Calculated properties

anatase HfO2 in I41/amd; GGA-PBEsol (remark: doubtful); reciprocal of the direction-averaged inverse hole effective mass: 1.065 m_0